compound, case, functional, remark, adsorption energy before reaction (negative if bound) [eV], reaction energy (from the separated reactants to the product) [eV]
α-cristobalite SiO2(101) with 4.9 single silanols per nm², "reaction O-Si(OEt)3* + O3 → O-Si(OEt)2(OCHMe-OOOH)* (oxidant's insertion; following O-H* + Si(OEt)4 → O-Si(OEt)3* + EtOH; the grafted Si is bonded to one O of the surface), 1.63 nm² cell", RPBE//r²SCAN+rVV10, not checked against measurements, 0.14, -1.61